Simulation summary

* LaOsSi3 [I4mm], -2% biaxial strain in the (001) plane: PBEsol lowest zone-center optical phonon frequency (negative if imaginary) 126.3 cm⁻¹
* ScTi [#51]: r2SCAN density of states N(E) averaged over approximately EF ± 0.4 eV 1.357 states/eV per atom, polycrystalline shear modulus in the Voigt-Reuss-Hill approximation 35.52 GPa, Young's modulus (Voigt–Reuss–Hill average) 92.36 GPa, maximum zone-centre vibrational frequency of the computational cell 261.8 cm⁻¹, mixing energy relative to Ti and Sc in the P63/mmc structure 83.83 meV/atom, Poisson's ratio (Voigt–Reuss–Hill average) 0.300
* CaHg [#63], same cell size and shape as CaZn: r2SCAN lowest zone-center optical phonon frequency (negative if imaginary) 50.76 cm⁻¹
* Al4NAs3 [Pmm2]: r2SCAN (remark: without LO-TO splitting) maximum zone-center phonon frequency (no LO-TO splitting) 629 cm⁻¹
* CaMg5P4 [P-3m1]: HSE06 calculated direct gap Eg,dir 2.789 eV, harmonic mean of the directional hole effective masses 0.332 mₑ, polycrystalline shear modulus in the Voigt-Reuss-Hill approximation 35.52 GPa, Young's modulus (Voigt–Reuss–Hill average) 89.76 GPa, elastic modulus C11 121.1 GPa, elastic modulus C12 51.25 GPa
* half-Heusler NbIrGe: r2SCANh calculated direct gap Eg,dir 2.049 eV
* CdZnSnSe4 [#82], under biaxial strain of -1% in the (001) plane: PET-MAD-S 1.6 (machine-learned potential) average volume per atom 27.2 A^3/atom
* MnFe2Pt [I4/mmm]: PBEsol+SOC (remark: not the ground state) magnetic moment per atom 2.15 μ_B/atom
* MgCuAl [#74]: HSE06 (remark: without LO-TO splitting) maximum zone-center phonon frequency (no LO-TO splitting) 422 cm⁻¹
* CrB-type yttrium monosilicide: CHGNet 0.3.0 (machine-learned potential) (remark: without LO-TO splitting) maximum zone-center phonon frequency (no LO-TO splitting) 238 cm⁻¹
* MgTl2Cl4 [#12]: HSE06+BSE Eb^exc of the direct-exciton ground state 0.745 eV, optical gap (lowest bright exciton) 3.867 eV, refractive index at 589 nm including excitonic effects 2.199
* Pt6Ge2Si [#189]: WC (remark: doubtful: it includes the strain energy of another functional's geometry) enthalpy of formation -0.48 eV atom⁻¹
* Sc4Ru3In [#123]: HSE06 (remark: doubtful: it includes the strain energy of another functional's geometry) enthalpy of formation -0.69 eV atom⁻¹
* CaHOF [#160], under biaxial strain of +1.6% in the (0001) plane: SevenNet-l3i5 (machine-learned potential) lowest zone-center optical phonon frequency (negative if imaginary) 216.0 cm⁻¹
* TaTi2Ru [#123]: RPA@r2SCAN enthalpy of formation -0.34 eV atom⁻¹
* ordered Mg0.5Zn0.5Te [#122], under biaxial strain of +1% in the (110) plane: LDA E_strain 1.278 meV/atom, half-trace of the in-plane stress tensor (compression negative) 0.764 GPa
* Zn2Al2Se5 [#164]: r2SCAN+D3(BJ) lowest zone-center optical phonon frequency (negative if imaginary) -61.64 cm⁻¹
* Co4PtNi [#191]: r2SCAN+SOC magnetic moment per atom 1.50 μ_B/atom
* AgAuS [P21/m]: SevenNet-l3i5+D3(BJ) (machine-learned potential) average volume per atom 22.2 A^3/atom
* Tl3TaSe4 (thallium tantalum selenide) [#217]: PBEsol lowest zone-center optical phonon frequency (negative if imaginary) 25.56 cm⁻¹
* HfSnS2Se2 [#6]: BEEF-vdW average volume per atom 27.2 A^3/atom
* Cs2GeP2 [Ibam]: DD-r2SCANH+SOC calculated electronic band gap 2.44 eV
* YNbO4 (yttrium niobate) [#65]: SevenNet-l3i5+D3(BJ) (machine-learned potential) lowest zone-center optical phonon frequency (negative if imaginary) -195.9 cm⁻¹
* In5SnSb3Te [#1], under uniaxial strain of -2.4% in the [010] direction: HSEsol (remark: doubtful: the gap is so narrow that the bands may be crossed or inverted) calculated electronic band gap 0.14 eV